Calculations on an isolated sheet of BN in P-6m2 (2 layers thick) with LDA (remark: doubtful) yield an electron affinity of 1.78 eV. In the lab, BN (cubic, F-43m) shows an electron affinity of -0.3 eV.

With PBE, we obtain for a (010)-oriented N2OSiZr surface in Cc (5.7 Å thick) an electron affinity of 3.77 eV.

With PBE+D3(BJ), we obtain for a sheet of Sb4SSe2Te3 (remark: doubtful) an electron affinity of 4.14 eV.

With HSE06@PBE, we obtain for a (100)-oriented BaFPZn surface in P4/nmm (4.2 Å thick) an electron affinity of 2.63 eV.

With r²SCAN, we obtain for a (100)-oriented AlAsGa2P2 surface in I-4m2 (7.8 Å thick) an electron affinity of 4.16 eV.

With PBE+D3(BJ), we obtain for the (11-20) surface of PbSiC2 in P3m1 (3.4 Å film) an electron affinity of 4.16 eV.

Calculations on a (11-20)-oriented Pb4Se5Sn surface in R-3m (8.7 Å thick) with LDA yield an electron affinity of 4.03 eV.

Calculations on a (010)-oriented O5Ta2 surface in Cmmm (6.6 Å thick) with r²SCAN yield an electron affinity of 3.50 eV. Measurements on O5Ta2 (phase not stated) find an electron affinity of 3.3 eV.